r²SCAN+rVV10 gives triclinic Hg3Ga2S2Br4 (space group P-1) a magnetic moment of 0.0 μB per atom.
r²SCAN+U+rVV10 predicts that cubic TlMnCrCl6 (space group F-43m) has a magnetic moment of 0.9 μB per atom.
r2SCAN gives rhombohedral Cs3BaF5 (space group R3m) a magnetic moment of 0.0 μB per atom.
r2SCAN predicts that orthorhombic SrTa2N4 (space group Cmcm) has a magnetic moment of 0.0 μB per atom.
r²SCAN+rVV10 gives orthorhombic ThTe2Se (space group Cmcm) a magnetic moment of 0.0 μB per atom.
r2SCAN predicts that tetragonal ZrTc2 (space group I41/amd) has a magnetic moment of 0.0 μB per atom.
r2SCAN gives orthorhombic BaCu2 (space group Cmcm) a magnetic moment of 0.0 μB per atom.
r2SCAN gives tetragonal Cs2Hg3PbBi4 (space group P-4m2) a magnetic moment of 0.0 μB per atom.
r2SCAN gives V2B3 (space group Cmcm) a magnetic moment of 0.0 μB per atom.
r²SCAN+rVV10 gives KCd4V3O12 (space group C2/c) a magnetic moment of 0.0 μB per atom.
r2SCAN gives monoclinic KNdGeS4 (space group P21) (remark: 4f moments left out) a magnetic moment of 0.0 μB per atom.
r2SCAN gives tetragonal Th4PdAg (space group I422) a magnetic moment of 0.0 μB per atom.
r2SCAN predicts that tetragonal BaIr2P2 (space group I4/mmm) has a magnetic moment of 0.0 μB per atom.
r²SCAN+rVV10 predicts that monoclinic Si3H2Se (space group C2/m) has a magnetic moment of 0.0 μB per atom.
r2SCAN gives cubic CoCu7Be8 (space group Pm-3m) a magnetic moment of 0.1 μB per atom.
r2SCAN predicts that orthorhombic Na2BaPt (space group Cmcm) has a magnetic moment of 0.0 μB per atom.